DD-PBE0 on HSE06 geometries gives a Fe$_{Si}$ center in 4H-SiC (4H phase, +2 charge state, spin-1 state, on the Si h site, near-C_3v geometry) (remark: may be spin-contaminated) a net spin on all the C atoms of -0.60 electrons, a net spin on all the Fe atoms of 2.45 electrons and a net spin on all the Si atoms of 0.15 electrons.